1. C interstitial near the SiO2/4H-SiC(1-100) interface, a-SiO2, distance to interface 2 = 1.0 Å, q = +2: bonds to 1 C + 3 Si, q = -2: bonds to 1 C + 2 Si: TASK (remark: one site in one model; shallow levels aren't counted; includes a wider rearrangement of the stack; the defect moves or rebonds away from this site; its depth differs with its charge) trap charge state in equilibrium with E_F at E_v of 4H-SiC 2 e, stable charge state at the CBM of 4H-SiC 0.00 e